Simulation summary

G0W0 from r²SCAN run on Tl2BiP2S7 (C2/c), on the r2SCAN+rVV10 structure finished: theoretical band gap Eg = 3.1 eV